Computed values

Crystal & Symmetry & Case & Functional & Remark & Result \\
\hline
HRhS$_2$ & Pmn2$_1$, orthorhombic & 2D sheet, 2L & rVV10 & - & ionisation energy 5.53 eV \\
In2Al3P2As3 & C2 & (100) surface, 9.1 Å film & TM & - & theoretical bandgap energy 1.13 eV \\
BaLa$_3$ & P4/mmm, tetragonal & (110) surface, 13.1 Å slab & vdW-DF-cx & - & electronic density of states near the Fermi level (within about 0.2 eV) 1.654 states/eV per atom \\
RuTa$_4$W & - & (110) thin film, roughly 9 Å in thickness, outermost Ru sites occupied by Co & HSE06 & doubtful & electronic density of states near the Fermi level (within about 0.2 eV) 0.456 states/eV per atom \\
Cd8 S1 Se1 Te6 & #8 & - & mBEEF & - & theoretical widest band gap in the vicinity of the Fermi level 0.805 eV; theoretical energy separation between the highest filled and lowest empty states 0.805 eV \\
pyrite-type O$_2$Pt & - & (001) surface, 9.8 Å slab & r2SCAN & - & ionisation energy 6.69 eV \\
purple gold (Al$_2$Au) & - & Zr atom occupying an Al lattice site, 1/32 substitution & rev-vdW-DF2 & doubtful & electronic density of states near the Fermi level (within about 0.4 eV) 0.333 states/eV per atom \\
As$_2$GaNi$_7$ & I4/mmm, tetragonal & P atom occupying an As lattice site, 1/10 substitution & LDA & - & electronic density of states near the Fermi level (within about 0.4 eV) 0.592 states/eV per atom \\
AlS$_3$Si & P$\bar{3}$1m, trigonal & - & HSE06 & - & arithmetic mean of the Voigt and Reuss shear moduli 47.97 GPa; modulus of elasticity (Hill average) 118.4 GPa; elastic constant C$_{11}$ 175.0 GPa; elastic constant C$_{12}$ 49.13 GPa; elastic constant C$_{13}$ 34.92 GPa; elastic constant C$_{33}$ 105.1 GPa \\
N$_6$Nb$_5$Zr & R32, rhombohedral & neutral antisite Nb on the Zr sublattice, 48-atom cell, chemical potentials of the pure elements & mBEEF & doubtful: it includes the strain energy of another functional's geometry & formation enthalpy 1.18 eV \\
HfScZr$_6$ & P$\bar{6}$m2, hexagonal & neutral Zr-site vacancy (site 2 of 2), 24-atom cell, chemical potentials of the pure elements & r2SCAN & - & formation enthalpy 2.59 eV \\
CoSc$_3$Zn$_2$ & P4/mmm, tetragonal & neutral antisite Sc on the Co sublattice, cell size N$_{atoms}$ = 24 & r2SCAN & - & electronic density of states near the Fermi level (within about 0.4 eV) 0.726 states/eV per atom; spin polarization near E$_F$ -2.44 %; largest on-site spin moment 1.391 μB \\
Cs2HgClBr3 & Immm & (100) surface, 10.9 Å film & PET-OMAD-S+D3(BJ) (machine-learned potential) & - & surface formation energy 0.26 J m-2 \\
AlCsTe$_2$ & C2, monoclinic & As atom occupying a Te lattice site (4-fold site), 1/16 substitution & PBEsol & - & energy of substitution 1.57 eV \\
roquesite (CuInS$_2$) & - & B atom occupying a Cu lattice site, 1/8 substitution & r2SCAN & doubtful & energy of substitution 2.99 eV \\
In$_2$Li$_2$STe$_3$ & C2, monoclinic & Sn atom occupying an In lattice site, 1/8 substitution & r2SCAN & - & a 13.73 Å; b-axis length 6.381 Å; lattice constant c 6.225 Å; average of the 4 shortest interatomic distances from the doping site 2.850 Å; relative variation of the volume per atom 0.597 % \\
Fe$_6$MoSi$_4$W & I4/mmm, tetragonal & - & SevenNet-l3i5 (machine-learned potential) & - & transverse sound velocity v$_t$ of the polycrystalline aggregate 2.955 km/s; elastic Debye temperature θ$_D$ 434.3 K \\
Pt$_5$Rh & P4/mmm, tetragonal & (110) surface, 7.8 Å slab & r2SCAN & - & mean nearest-neighbour (NN) spacing 2.703 Å; film thickness (nucleus to nucleus) 5.752 Å; minimum interatomic distance 2.656 Å \\
ordered GeSe$_{0.5}$Te$_{0.5}$ & Pmc2$_1$, orthorhombic & 2D sheet, 2L & SCAN & doubtful: the cells may differ in a second way, such as a distortion that only some of them made, so their differences needn't come from the stated change & theoretical smallest direct gap 0.671 eV \\
GaO$_4$Ta & Pna2$_1$, orthorhombic & (100) surface, 8.4 Å slab & HSE12 & - & electron affinity 3.92 eV \\
Au3InSb2 & I4/mmm & (110) surface, 8.4 Å film & HSE06 & doubtful & electronic density of states near the Fermi level (within about 0.2 eV) 0.367 states/eV per atom \\
Sc3NiCu2 & Cmmm & (010) surface, 6.7 Å film & HSE06 & doubtful: it includes the strain energy of another functional's geometry & surface formation energy 1.41 J m-2 \\
C$_2$N$_2$NbZr$_3$ & R$\bar{3}$m, rhombohedral & neutral antisite Zr on the Nb sublattice, cell size N$_{atoms}$ = 32 & r2SCAN+SOC & - & electronic density of states near the Fermi level (within about 0.4 eV) 0.297 states/eV per atom \\
Mg$_2$Rh & P$\bar{6}$2m, hexagonal & Li atom occupying a Mg lattice site (12-fold site), 1/18 substitution & r2SCAN+SOC & - & electronic density of states near the Fermi level (within about 0.4 eV) 0.339 states/eV per atom \\
HfFe2Ni3 & Imm2 & - & PBEsol & - & mixing energy relative to HfFe$_5$ and HfNi$_5$ in the F$\bar{4}$3m structure 48.77 meV atom⁻¹; Hill-averaged Poisson ratio 0.301; longitudinal wave speed c$_L$ in a polycrystal 5.516 km/s; transverse sound velocity v$_t$ of the polycrystalline aggregate 2.942 km/s; elastic Debye temperature θ$_D$ 424.7 K \\
U2N3 & P-3m1 & (0001) surface, 5.7 Å film & PBEsol & - & electronic density of states near the Fermi level (within about 0.2 eV) 1.166 states/eV per atom; spin polarization near E$_F$ 95.42 %; largest on-site spin moment 1.134 μB \\
Fe$_2$Mo & P6$_3$/mmc, hexagonal & (10$\bar{1}$0) surface, 4.0 Å slab & PBEsol+DMFT & - & highest long-lived on-site d-electron moment in the paramagnetic (PM) phase 1.917 μB; largest instantaneous d-electron local moment 2.443 μB; quasiparticle mass renormalisation 2.773 \\
Cs$_2$Hg$_2$KRbTe$_2$ & P4$_2$22, tetragonal & - & revM06 & doubtful: it includes the strain energy of another functional's geometry & mixing energy relative to CsRbHgTe and CsKHgTe in the P4222 structure 7.198 meV atom⁻¹ \\
Hf3STe5 & P3m1 & Sb substituting for Te (site 5 of 5), 1 in 20 & rVV10 & - & electronic density of states near the Fermi level (within about 0.4 eV) 0.264 states/eV per atom \\
Pb$_6$S$_5$Se & C2/m, monoclinic & - & HSE06 & - & theoretical bandgap energy 0.87 eV \\
PtSe$_6$Ta$_2$ & C2/m, monoclinic & - & r2SCAN & - & electronic density of states near the Fermi level (within about 0.4 eV) 0.151 states/eV per atom \\
FePtRh$_2$ & I$\bar{4}$m2, tetragonal & (100) surface, 7.6 Å slab & r2SCAN & - & electronic density of states near the Fermi level (within about 0.2 eV) 1.069 states/eV per atom; spin polarization near E$_F$ -5.79 %; largest on-site spin moment 3.418 μB \\